{"compound": "CaCu2O4", "space_group": "I41/a", "system": "(101) surface, ending in half a plane of Cu over Ca", "method": "DFT-r2SCAN", "surface energy γ [J/m2]": 1.57}
{"compound": "MgSO4", "space_group": "Pnma", "system": "(021) surface, ending in 0.5 O (out of MgSO2) over half a plane of O, half a plane of O, MgSO1.5 (out of MgSO2) and O", "method": "DFT-r2SCAN", "surface energy γ [J/m2]": 0.54}